[HSE06] w-AlN, Zr_Al–Mg_Al complex, charge +1, spin 1/2, about Cs symmetry, nucleus: N with 4 Al at 1.89 Å, 2.89 Å from the atom with the most spin, mean of 2 alike: smallest-magnitude principal value of the ¹⁴N hyperfine tensor = -0.74 MHz, principal component of A(¹⁴N) with the second-largest magnitude = -0.77 MHz, ¹⁴N HFC tensor principal value of greatest magnitude = 9.50 MHz, core spin-polarisation contribution to the ¹⁴N Fermi contact term = -3.30 MHz